First-principles data

1. Mo3RhPt2 (P4/mmm): DFT-PBEsol electronic DOS in a window of about ±0.2 eV centered on the Fermi energy 0.729 states/eV per atom, modulus of rigidity (Hill average) 165.4 GPa, isotropic Young's modulus in the Voigt–Reuss–Hill (VRH) scheme 419.6 GPa, C11 615.0 GPa, C12 91.26 GPa, C13 201.2 GPa
2. CoNi2Ga (P4/mmm), -3% uniaxial strain along [001]: DFT-HSE06 electronic DOS in a window of about ±0.2 eV centered on the Fermi energy 0.228 states/eV per atom, spin polarisation of the electronic states near the Fermi level 9.95 %, maximum spin magnetic moment on a single atom 1.874 μ_B
3. W2Al (I4/mmm), on the lattice of V2Al: r2SCAN+SOC electronic DOS in a window of about ±0.2 eV centered on the Fermi energy 0.755 states/eV per atom, average vF 3.509 10⁵ m/s
4. Fe3CoMn2 (P4/mmm), at 5 GPa: DFT-r2SCAN (remark: doubtful) electronic DOS in a window of about ±0.2 eV centered on the Fermi energy 0.754 states/eV per atom, spin polarisation of the electronic states near the Fermi level -9.26 %, maximum spin magnetic moment on a single atom 2.699 μ_B
5. NbIr2 (I4/mmm): r2SCAN+SOC electronic DOS in a window of about ±0.2 eV centered on the Fermi energy 1.230 states/eV per atom, average vF 2.740 10⁵ m/s
6. half-Heusler TiNiSb: DFT-HSE06 electronic DOS in a window of about ±0.2 eV centered on the Fermi energy 0.608 states/eV per atom, average vF 4.271 10⁵ m/s
7. Ti6In2N (P-3m1), on the lattice of Ti6Al2N: DFT-HSE06 electronic DOS in a window of about ±0.2 eV centered on the Fermi energy 0.767 states/eV per atom
8. TiRuGe (P6_3/mmc): SCAN+rVV10 (remark: doubtful) electronic DOS in a window of about ±0.2 eV centered on the Fermi energy 0.558 states/eV per atom
9. Ba2CrO4 (I4/mmm): LDA+U electronic DOS in a window of about ±0.2 eV centered on the Fermi energy 0.431 states/eV per atom, spin polarisation of the electronic states near the Fermi level 100 %, maximum spin magnetic moment on a single atom 2.092 μ_B
10. Mo2RuNi (Cmmm): OFR2 electronic DOS in a window of about ±0.2 eV centered on the Fermi energy 0.724 states/eV per atom, average vF 4.313 10⁵ m/s, total-energy difference E − E_P4/mmm 52.47 meV per atom
11. CdSnAsSb (R3m), on the lattice of ZnSnAsSb: DFT-PBEsol electronic DOS in a window of about ±0.2 eV centered on the Fermi energy 0.078 states/eV per atom
12. ZrTiZn (P4/nmm): r2SCAN+SOC electronic DOS in a window of about ±0.2 eV centered on the Fermi energy 1.031 states/eV per atom